First-principles data

Formula & Symmetry & Theory & Average DOS within approximately ±0.2 eV of the Fermi level [states/eV per atom] \\
\hline
monoclinic vanadium trioxide & C2/m & PBEsol & 0.646 \\
tetragonal CoPtNi2Si4 & I4mm & HISS & 0.172 \\